Calculated properties

Calculations on Cs1 I6 Lu1 Rb2 (R3) with PBEsol (remark: doubtful) yield an electron band mass of 2.13 m_0. Calculations on Fe3PtNi2 (P3m1) with EAM (force field) yield an elastic modulus C44 of 41.12 GPa, a ν (Hill average) of 0.364, an isotropic aggregate VP of 4.310 km/s, a polycrystalline transverse sound velocity of 1.990 km/s and a Debye temperature derived from elastic moduli of 293.6 K. With MACE-MPA-0 (machine-learned potential), we obtain for LaCeY6Ag4 (I4/mmm) an average volume per atom of 27 A^3/atom. With PET-MAD-S 1.6 (machine-learned potential), we obtain for Cu1 F3 (P6_322) an average volume per atom of 11 A^3/atom. With PBEsol, we obtain for Co1 Mo1 (P4/mmm) ((001) biaxial strain, ε = +1%) a min. optical phonon freq. at Γ (imag. as negative) of 178.4 1/cm. Calculations on As2 Ga2 Nb1 Ti1 (P4mm) (cell parameters taken from TiNbSi2As2) with r2SCAN yield a N(E) within ~0.2 eV of EF of 0.426 states/eV per atom. With r2SCAN, we obtain for As2 Ba1 Mg1 Sr1 (Cmc2_1) (at 1 gigapascals) a calculated band-gap energy of 1.3 eV. With HSE06, we obtain for In3 Sb1 Se2 (I4/mmm) (+2.4% [110] uniaxial strain, lateral dimensions fixed) a calculated band-gap energy of 0.0 eV. With r2SCAN, we obtain for Ca3 Ge1 O5 (P-43m) an electron band mass of 0.43 m_0. With PBEsol, we obtain for In2SiGeO6 (P31m) a bulk modulus B of 113 GPa. Calculations on Al1 As1 B3 N3 (Cm) with PET-OMat-S (machine-learned potential) yield a ΔEf of -0.5 eV per atom. With HSE12s, we obtain for CaCuAs (P63/mmc) (remark: doubtful) a calculated lowest direct band-gap energy E_dir of 1.391 eV. With revTPSS, we obtain for tetragonal zircon BiVO4 (I4_1/amd) ((001) biaxial strain, ε = +1.6%) a calculated band-gap energy of 2.7 eV. With r2SCAN, we obtain for K1 Na1 Rb1 Sb1 (F-43m) an average volume per atom of 39 A^3/atom. Calculations on LaRu2Si2N (I4/mmm) with PET-OMat-S (machine-learned potential) yield a ΔEf of -0.9 eV per atom. Calculations on Cl4 Cs1 K3 (Cmmm) with HSE06 yield an average volume per atom of 35 A^3/atom. With PBEsol, we obtain for Cl6 Rb2 S1 (Fm-3m) (+1% [111] uniaxial strain) an average volume per atom of 27 A^3/atom. With TPSS, we obtain for Ge1 Pb2 Si2 (R-3m) a N(E) within ~0.2 eV of EF of 0.297 states/eV per atom. Calculations on Ba2 O6 Sc1 Ti1 (Fm-3m) with PBEsol yield an average volume per atom of 13 A^3/atom. Calculations on Ba1 Ga4 O8 Sr1 (P-31m) with MACE-MPA-0 (machine-learned potential) yield a ΔEf of -2.4 eV per atom. Calculations on Cl1 Li2 Rb1 Se1 (I4mm) with r2SCAN yield an electron band mass of 0.41 m_0. Calculations on Bi4 Cd1 Ge2 Mg1 (I-4) with r2SCAN yield a N(E) within ~0.4 eV of EF of 0.102 states/eV per atom. Calculations on Ti4IrZn3 (P4/mmm) with BEEF-vdW yield a ΔEf of -0.3 eV per atom. With HSE06, we obtain for Si2 Y3 (P4/mbm) a calculated band-gap energy of 0.0 eV.